Co5Ni4Pt (space group P1)
functional: r2SCAN
V_zz(Pt): -1.07 ×10²¹ V/m²
asymmetry parameter η of the Pt EFG tensor: 0.33

Nb2OsB2 (space group P4/mnc)
functional: r2SCAN
V_zz(Os): -3.69 ×10²¹ V/m²
asymmetry parameter η of the Os EFG tensor: 0.00

Sc4AuSbO (space group Cmcm)
functional: r2SCAN
V_zz(Au): 8.40 ×10²¹ V/m²
asymmetry parameter η of the Au EFG tensor: 0.13
abs(C_Q) for Au: 111 MHz
highest nuclear quadrupole resonance frequency of gold: 55.7 MHz

K2Hg(BrO3)2(NO3)2 (space group Pnnm)
functional: r2SCAN
V_zz(Hg): 2.95 ×10²¹ V/m²
asymmetry parameter η of the Hg EFG tensor: 0.01

Hf2Pt9Sn (space group P4/mmm)
functional: r2SCAN
V_zz(Hf): -0.44 ×10²¹ V/m²
asymmetry parameter η of the Hf EFG tensor: 0.00
abs(C_Q) for Hf: 35.7 MHz
highest nuclear quadrupole resonance frequency of hafnium: 7.64 MHz

LaIrPtGa2 (space group P4/nmm)
functional: r2SCAN
V_zz(La): 0.85 ×10²¹ V/m²
abs(C_Q) for La: 4.25 MHz
highest nuclear quadrupole resonance frequency of lanthanum: 0.912 MHz
V_zz(Ir): 23.5 ×10²¹ V/m²
asymmetry parameter η of the Ir EFG tensor: 0.00

Ca4IrGa3 (space group Pmm2)
functional: r2SCAN
V_zz(Ir): -16.1 ×10²¹ V/m²
asymmetry parameter η of the Ir EFG tensor: 0.87
abs(C_Q) for Ir: 317 MHz
highest nuclear quadrupole resonance frequency of iridium: 178 MHz

CdTlSb (space group Pnma)
functional: r2SCAN+rVV10
V_zz(Sb): -2.30 ×10²¹ V/m²
asymmetry parameter η of the Sb EFG tensor: 0.13